compound  space group  case  measured  method  remark  result
wurtzite InSb  P63mc  (10-10) surface, 4.0 Å film  -  DFT (PBEsol)  -  average nearest-neighbor distance ⟨dNN⟩ 2.804 angstrom; z_max − z_min of the slab's atomic positions 2.233 angstrom; closest atom–atom distance 2.804 angstrom
AgCu₂Sn(001) slab  Cmcm  4.4 Å thick film  -  DFT (LDA)  -  DOS near EF (about ±0.2 eV) 0.507 states/eV per atom
Sn₂Ge₅Si  Pm  -  -  DFT (r2SCAN)  doubtful: it includes the strain energy of another functional's geometry  ΔEf 0.08 eV/atom
chalcopyrite AGS(110) slab  I4̄2d  6.1 Å thick film  bulk AgGaS2 (chalcopyrite, I-42d): band gap 2.7 eV (298 K)  HSE06+D3(BJ)-ATM  -  theoretical band gap 2.95 eV